Calculated properties

According to r²SCAN, orthorhombic In₂Al₃Sb₅ (Imm2, orthorhombic) has an electron effective mass of 0.07 m_e.
At the GLLB-SC level, orthorhombic InAlN₂ (Pmc2₁, orthorhombic) shows an electron effective mass of 0.22 m_e.